First-principles data

An ordered monolayer of the sulfonic acid C6H6O3S (R-SO3H → RSO3* + ½ H2, R = phenyl) on pristine Ag(111) (surface density 4.63 molecules per nm², 2 in each cell) was studied in rev-vdW-DF2 (remark: this kind of calculation missed its lab check; such tilts were far too large), where its mean tilt of the tails from the surface normal equals 1 degrees.
An ordered monolayer of the carboxylic acid C7H5F9O2 (R-COOH → RCOO* + ½ H2, R = 1H,1H,2H,2H-perfluorohexyl) on bare Co(0001) (3.81 molecules per nm², 2 per cell) was studied in rev-vdW-DF2 (remark: this kind of calculation missed its lab check; such tilts were far too large), where its mean tilt of the tails from the surface normal equals 33 degrees.
An ordered monolayer of the amine C18H39N (R-NH2 → RNH2*, R = octadecyl) on unfunctionalized RuO2(110) (surface density 5.1 molecules per nm², 2 in each cell) was studied in rev-vdW-DF2 (remark: this kind of calculation missed its lab check; r2SCAN+rVV10's magnetism here may be an artefact; such tilts were far too large; without spin, though the layer may be magnetic), where its mean tilt of the tails from the surface normal equals 25.5 degrees.
Within rev-vdW-DF2, an ordered monolayer of the alkyne C20H38 (Si-H* + R-C≡CH → Si-CH=CHR*, R = octadecyl) on Si(110), with one H on each top Si atom (3.19 molecules per nm², 2 per cell) (remark: this kind of calculation missed its lab check; such tilts were far too large) is found to have a mean tilt of the tails from the surface normal of 56 degrees.